Calculations on Cs2SiAs2 (Ibam, #72) with diffusion Monte Carlo on cohesion (with LDA's fixed nodes, against r2SCAN) yield a DMC correction to E_coh of 0.06 eV atom⁻¹.